Simulation summary

KTiBr5 in R32 by r²SCAN+rVV10 → heat of formation -1.51 eV/atom